Formula, Case, Theory, Remark, "O 1s BE (vs. E_vac of the adsorbate-free surface, one-point calibration to experiment) [eV]", O 1s binding energy shift relative to the substrate peak [eV]
(101) surface of α-cristobalite SiO2 with a single-silanol density of 4.9 nm⁻², "surface O atom (bonded to Si, and to Zr of the adsorbate; 0.3 Å below the adsorbate-free surface's top heavy atom) beside the adsorbed product of the step O-ZrCl3* + NH3 → O-ZrCl2(NH2)* + HCl (earlier: ZrCl4 binds at O-H and loses Cl as HCl), surface coverage 0.61 nm⁻²", PBEsol ΔSCF on r2SCAN+rVV10 geometries, "its lab check passed, but had no case like this; the product may have lower forms", 537.14, -0.80